{"compound": "Si0.5Ge0.5(100)-(2×1):H (one H per dimer atom)", "system": "etch step (*Ge)2(*SiH)Ge• + CF4(g) → (*Ge)2(*SiH)GeF + CF3(g) (the dangling bond taking F from CF4), in-plane cell area of 1.22 nm²", "method": "HSE06-D3(BJ)//r²SCAN+rVV10", "remark": "this method missed its lab check on barriers; one random arrangement of the alloy; semilocal DFT tends to lower or remove radicals' barriers", "reaction barrier measured from the adsorbed initial state [eV]": 1.76, "transition-state energy relative to the separated reactants [eV]": 1.62, "reverse activation energy relative to the adsorbed products [eV]": 1.01, "ΔE_overall (maximum of later-state minus earlier-state energy, incl. desorption) [eV]": 1.76}
{"compound": "NH2/NH-terminated β-Si3N4(0001) (6.0 and 6.0 nm⁻², respectively)", "system": "reaction N-Si(SiCl3)Cl2* + NH2 → N-Si(SiCl3)Cl(NH2)* + Cl (ligand's substitution by a radical; following N-H* + Si2Cl6 → N-Si(SiCl3)Cl2* + HCl; the grafted Si is bonded to one NH of the surface; SiCl3 = trichlorosilyl), simulation cell of area 1.50 nm²", "method": "rev-vdW-DF2//r²SCAN+rVV10", "remark": "not checked against measurements; a barrierless path may exist", "ΔE‡ from the start of the reaction path [eV]": 0.33, "transition-state energy relative to the separated reactants [eV]": 0.11}
{"compound": "hydroxylated wurtzite-phase ZnO(0001) surface, with 5.6 bridging OH per nm²", "system": "reaction O-H* + BCl3 → O-BCl2* + HCl (first ligand exchange), simulation cell of area 1.08 nm²", "method": "r²SCAN+rVV10", "remark": "this method missed its lab check on barriers; a barrierless path may exist; a higher saddle may lie on the way; other bonds change too; the polar slab has an unscreened field; the saddle may be that of another motion", "barrier height above an intermediate [eV]": 1.66, "transition-state energy relative to the separated reactants [eV]": -1.99, "ΔE‡_rev (from an intermediate) [eV]": 1.35, "effective activation barrier E_eff (maximum height of any state above any preceding state, desorption included) [eV]": 2.19}
{"compound": "GaP (110) surface, no adsorbates", "system": "etch step SOCl2(g) → Cl (on 1 Ga) + SOCl (on 1 P) (SOCl2 breaking its S-Cl bond), cell area 1.25 nm²", "method": "r²SCAN+rVV10", "remark": "not checked against measurements", "reaction barrier with respect to the adsorbed reactant [eV]": 0.07, "transition-state energy relative to the separated reactants [eV]": -0.74, "activation barrier in the reverse direction [eV]": 1.05, "effective activation energy Ea,eff (largest uphill climb from any state to a later one) [eV]": 0.07}
{"compound": "α-cristobalite SiO2(101) surface with 4.9 single silanols/nm²", "system": "etch step (*O)3SiF + HF(g) → (*O)2SiF2 + *OH (HF breaking the Si-O back bond; biaxially strained by +2%), in-plane cell area of 1.70 nm²", "method": "RPBE//r²SCAN+rVV10", "remark": "r2SCAN+rVV10 missed its lab check on barriers; a higher saddle may lie on the way", "reaction barrier measured from the adsorbed initial state [eV]": 1.54, "transition-state energy relative to the separated reactants [eV]": 1.14, "backward activation energy Ea,b [eV]": 0.71}
{"compound": "F/Si(100)-(2×1) with F-Si-Si-F dimers", "system": "etch step (*Si)2(*SiF)Si• + SF4(g) → (*Si)2(*SiF)SiF + SF3(g) (the dangling bond taking F from SF4), in-plane cell area of 1.18 nm²", "method": "HSE06-D3(BJ)//r²SCAN+rVV10 with a ωB97M-V cluster correction", "remark": "r2SCAN+rVV10 missed its lab check on barriers; semilocal DFT tends to lower or remove radicals' barriers", "reaction barrier measured from the adsorbed initial state [eV]": 0.25, "transition-state energy relative to the separated reactants [eV]": 0.13, "ΔE‡_rev (from an intermediate) [eV]": 2.11}
{"compound": "GaN(0001) with three quarters of the topmost Ga atoms bearing OH and the remaining quarter bearing H2O", "system": "reaction O-H* + Si2Cl6 → O-Si(SiCl3)Cl2* + HCl (first ligand exchange; SiCl3 = trichlorosilyl), surface supercell of 1.05 nm²", "method": "RPBE//r²SCAN+rVV10", "remark": "r2SCAN+rVV10 missed its lab check on barriers; a more strongly bound state lies off this path; other bonds change too; the polar slab has an unscreened field", "activation energy with respect to the adsorbed reactant [eV]": 0.07}
{"compound": "clean GaAs(110)", "system": "reaction PH3(g) → PH2* + H* (dissociative adsorption; PH2 goes to the Ga atom and H to the As atom) at two top atoms that face each other across a trough (bare Ga and bare As), 1.35 nm² cell", "method": "HSE06-D3(BJ)//r²SCAN+rVV10", "remark": "r2SCAN+rVV10 missed its lab check on barriers", "activation energy with respect to the adsorbed reactant [eV]": 0.69, "transition-state energy relative to the separated reactants [eV]": -0.27, "ΔE‡_rev [eV]": 0.15}
{"compound": "adsorbate-free α-Al2O3(0001) surface", "system": "reaction SiH3* → SiH2* + H* (further dissociation; following SiH3(NiPr2) → SiH3* + NiPr2*; the grafted Si is bonded to one O of the surface), surface supercell of 1.37 nm²", "method": "ωB97M-V//r²SCAN+rVV10", "remark": "not checked against measurements", "forward reaction barrier, Ea,fwd [eV]": 0.36, "ΔE‡_rev [eV]": 0.85}
{"compound": "a-InGaZnO4, surface OH number density = 6.9 per nm²", "system": "etch step *Zn + *OH + HF(g) → *Zn-F + H2O(g) (HF turning OH into H2O, with its F going to Zn), cell area 1.16 nm²", "method": "rev-vdW-DF2//r²SCAN+rVV10", "remark": "not checked against measurements; one patch of a glass that a learned potential made; the saddle covers only part of the step; the surface is metastable, as it has a lower form", "reaction barrier with respect to the adsorbed reactant [eV]": 0.04, "transition-state energy relative to the separated reactants [eV]": -0.89, "reverse activation energy from the adsorbed products [eV]": 0.21}
{"compound": "amorphous HfO2 with 6.7 F per nm²", "system": "ligand transfer F* + SiCl3(CH3) → Cl* + SiFCl2(CH3), which hands Cl to a top Hf atom (originally bonded to 5 F and 1 O), 1.19 nm² cell", "method": "rev-vdW-DF2//r²SCAN+rVV10", "remark": "r2SCAN+rVV10 missed its lab check on barriers; one patch of a glass that a learned potential made; the barrier may be largely the molecule's release from another site; the surface is metastable, as it has a lower form", "reaction barrier with respect to the adsorbed reactant [eV]": 0.84, "transition-state energy relative to the separated reactants [eV]": 0.25, "reverse activation energy from the adsorbed products [eV]": 0.75, "max_(i<j) (Ej − Ei) along the reaction path, including desorption [eV]": 0.84}
{"compound": "bare (010) face of beta-phase Ga2O3", "system": "ligand transfer O* + Htfac → O-H* + tfac* (tfac = trifluoroacetylacetonate), which hands tfac to a top Ga atom (originally bonded to 3 O), cell area 1.37 nm²", "method": "r²SCAN+rVV10", "remark": "not checked against measurements; no saddle was found; the barrier from the intact adsorbed state is unknown; the surface is metastable, as it has a lower form", "forward activation energy, relative to the initial state (IS) [eV]": 0.00}
{"compound": "Ge(111) surface with each topmost Ge atom bonded to one H atom", "system": "etch step (*Ge)Si(OH)3 + HCl(g) → *GeH + SiCl(OH)3(g) (HCl breaking the last Si-Ge back bond), in-plane cell area of 1.25 nm²", "method": "r²SCAN+rVV10", "remark": "this method missed its lab check on barriers", "reaction barrier measured from the adsorbed initial state [eV]": 1.13, "transition-state energy relative to the separated reactants [eV]": 0.75, "reverse activation energy relative to the adsorbed products [eV]": 1.65}
{"compound": "TiN(111) where the next N layer is entirely NH", "system": "reaction N-H* + TiI4 → N-TiI3* + HI (first ligand exchange), surface supercell of 0.93 nm²", "method": "rev-vdW-DF2//r²SCAN+rVV10", "remark": "r2SCAN+rVV10 missed its lab check on barriers; a higher saddle may lie on the way; crowded by its periodic images; no saddle was found", "activation energy relative to the initial point of the path [eV]": 1.07}
{"compound": "AlN(10-10), with one NH2 on each top Al and one H on each top N", "system": "reaction N-AlMe2* + NH2 → N-AlMe(NH2)* + Me (ligand's substitution by a radical; following N-H* + AlMe3 → N-AlMe2* + CH4; the grafted Al is bonded to one N and one NH2 of the surface), 0.93 nm² cell", "method": "ωB97M-V//r²SCAN+rVV10", "remark": "not checked against measurements", "activation energy with respect to the adsorbed reactant [eV]": 1.07, "transition-state energy relative to the separated reactants [eV]": 0.74, "reverse activation energy from the adsorbed products [eV]": 2.16}
{"compound": "non-crystalline In2O3", "system": "reaction In-O + H2 → In-H + H-O of one molecule with one In-O bond, one scissile bond of 2.13 Å picked for a low-energy TS, attacked In centre bearing 5 O, departing O bearing 4 In at 102°, 112° and 141° to the scissile bond", "method": "PBE0-D3(BJ) on r²SCAN+rVV10 geometries", "remark": "barely checked against measurements; a learned potential made the glass; other bonds change too; probably about 0.2 eV too low, to judge by coupled cluster on molecules; the search is unsure in glasses with a metal; reducing the cations instead may be far more favourable; next to no barrier is left with zero-point energy", "reaction barrier measured from the molecule's most stable state beside the bond [eV]": 0.00}
{"compound": "clean InAs (110) facet", "system": "reaction AsH3(g) → AsH2* + H* (dissociative adsorption; AsH2 goes to the In atom and H to the As atom) at two bonded surface atoms (bare In and bare As), surface supercell of 1.57 nm²", "method": "HSE06-D3(BJ)//r²SCAN+rVV10", "remark": "r2SCAN+rVV10 missed its lab check on barriers", "activation energy with respect to the adsorbed reactant [eV]": 1.24, "transition-state energy relative to the separated reactants [eV]": 0.49, "ΔE‡_rev [eV]": 1.36}
{"compound": "hydroxylated (0001) slab of hexagonal La2O3 bearing 10.0 OH per square nanometer of surface", "system": "reaction OH* + N2H4 → NHNH2* + H2O (surface group's replacement), surface supercell of 1.20 nm²", "method": "ωB97M-V//r²SCAN+rVV10", "remark": "not checked against measurements; the barrier may be largely the molecule's release from another site; the saddle may be that of another motion", "activation energy with respect to the adsorbed reactant [eV]": 1.33, "transition-state energy relative to the separated reactants [eV]": 0.50, "reverse activation energy from the adsorbed products [eV]": 0.18, "ΔE‡_overall, largest rise from any state to a subsequent one, desorption step included [eV]": 1.61}
{"compound": "pristine Co(0001) surface", "system": "reaction OMe* → H2C=O* + H* (ligand's decomposition on a metal; following MeOH → OMe* + H), surface supercell of 0.84 nm²", "method": "r²SCAN+rVV10", "forward reaction barrier, Ea,fwd [eV]": 0.93, "ΔE‡_rev [eV]": 0.33}